DFT results

r2SCAN+rVV10 run on Br-covered Ru(0001) at a coverage of 11.9 Br atoms/nm², starting from the clean surface, 0.76 nm² cell (remark: a rebuilt layer, which a real surface needn't reach; from a provisional projection) finished: ⟨ICOHP⟩ of Br–Ru bonds for an added Br atom bound to 2 Ru with at least one of them over 0.6 Å higher than itself = -2.48 eV, mean bromine–ruthenium bond order from ICOBI for added bromine that is 2-fold coordinated by ruthenium and sits over 0.6 Å below at least one of those atoms = 0.42